Calculated properties

Formula & System & Method & Remark & Result \\
\hline
S-decorated O vacancy near the interface of amorphous Al2O3 on amorphous InGaZnO4 & 0.7 Å into the a-InGaZnO4 from interface 2 & r²SCAN & one site in one model; a metastable level in HSE06; the glass itself may hold the carrier; a nearby site is lower; a lower state of another sort isn't counted; includes a wider rearrangement of the stack; the same calculation in HSE06 missed its lab check & (+2/+1) charge transition level above the VBM of amorphous InGaZnO4 0.90 eV \\
O vacancy near the amorphous SiO2/amorphous InGaZnO4 interface (model 2) & 0.5 Å into the a-InGaZnO4 from interface 1 & HISS & one site in one model; the glass itself may hold the carrier; includes a wider rearrangement of the stack; a lower structure may be missing; the same calculation in HSE06 missed its lab check & (+2/0) charge transition level above the VBM of amorphous InGaZnO4 3.41 eV \\